- RhIrO$_{4}$ in Cmmm, -0.8% [001] uniaxial strain: PBEsol longest distance from Rh to its first shell of neighbours 1.978 Å, mean transverse strain 0.286 %